amorphous InGaZnO4 (cooled at 270 K/ps), O atom (bonded to 1 In, 1 Ga and 1 Zn; 2.77 Å from the defect) at an O vacancy holding one H (charge -1; as H on metal; the missing O was bonded to 2 In, 1 Ga and 1 Zn; nearest metals Zn at 1.8 Å, In at 1.8 Å, Ga at 1.9 Å, In at 2.7 Å and Ga at 3.3 Å) by LAK on r2SCAN geometries (remark: such values missed their lab check; a learned potential made the glass; it may ionize in a larger cell; metals trap two of the electrons, and in HSE06 such forms are almost never as stable as charge +1; includes a lasting rearrangement of the glass) => ¹⁷O quadrupolar coupling constant C_Q 4.98 MHz